Task: estimate the one-shot HSE06 on r2SCAN+rVV10 orbitals and geometries result for a free-standing (111) film of 5 cation layers cut from polar orthorhombic (Pca21) Hf0.5Zr0.5O2 (polar axis c, Hf and Zr in alternate planes, at -1.5% biaxial strain, with 1 × (OH⁻ added on the positive face and H⁺ added on the negative face) per 44 Å² cell) (remark: this method missed its lab check; sensitive to the arrangement of H; the k-mesh can miss a band edge).
Answer: ionization energy from the bulk VBM at the positive polar surface 7.70 eV and depth of the bulk valence band maximum below the vacuum level of the negative polar face 7.29 eV

Task: estimate the one-shot HSE06 on r2SCAN+rVV10 orbitals and geometries result for a freestanding HfO2 membrane with (010) faces and 6 cation layers, derived from the antipolar orthorhombic Pbca polymorph (hkl in the 10.0 × 5.2 × 5.0 Å cell setting, 5 H2O/50 Å² adsorbed on each face) (remark: not checked against measurements; some molecules are loosely bound and turn easily; sensitive to the arrangement of H; the k-mesh can miss a band edge).
Answer: VBM depth below the mean vacuum level of the two faces 6.74 eV, mean electron affinity of the two faces 0.80 eV and computed E_gap (counting any surface states) 5.94 eV

Task: estimate the r2SCAN+rVV10 result for a substrate-free film with 3 layers of cations cut parallel to (100) from a theta-phase Al2O3 crystal (C2/m) (indices based on a 11.8 × 2.9 × 5.6 Å unit cell, bare surfaces) (remark: the same calculation in HSE06 missed its lab check; the k-mesh can miss a band edge).
Answer: ionisation potential from the bulk valence band maximum at the higher-vacuum-level face 9.66 eV and ionization energy from the bulk VBM at the surface with the lower vacuum level 7.01 eV

Task: estimate the one-shot HSE06 on r2SCAN+rVV10 orbitals and geometries result for a substrate-free ZrO2 film with a thickness of 4 cation layers, cut parallel to the (011) plane of the polar Pca21 crystal (c as the polar axis, uptake of 3 H2O per surface plus transfer of 1 H⁺ from the positive to the negative surface, cell area 38 Å²) (remark: not checked against measurements; some molecules are loosely bound and turn easily; sensitive to the arrangement of H; the k-mesh can miss a band edge).
Answer: IP of the P+ surface 7.48 eV, ionization energy of the negative polar surface 7.44 eV, E_vac − E_CBM at the positive polar face 1.78 eV, electron affinity χ of the negatively poled surface 1.75 eV and computed E_gap (counting any surface states) 5.70 eV

Task: estimate the one-shot HSE06 on r2SCAN+rVV10 orbitals and geometries result for an isolated slab of 8 cation layers cleaved from bulk rutile TiO2 (P42/mnm) along the (100) plane (without adsorbed species) (remark: this method missed its lab check; the k-mesh can miss a band edge).
Answer: IP (bulk VBM, average of both sides) 8.39 eV